r²SCAN ΔSCF on r²SCAN+rVV10 geometries run on amorphous Al2O3 with 7.2 F per nm², Al atom (in C2H6Al; bonded to 2 C, and to 2 F of the surface) of reacted AlMe3 (split into C2H6Al (on F) and CH3 (on Al)), coverage 0.90 per nm² (remark: its lab check passed, but had no case like this; one small patch, and a learned potential made the glass; the surface is metastable, as it has a lower form; its calibration, in a metal, may not carry over; other products may be lower) finished: Al 2p3/2 BE (vs. E_vac of the adsorbate-free surface, one-point calibration to experiment) = 80.87 eV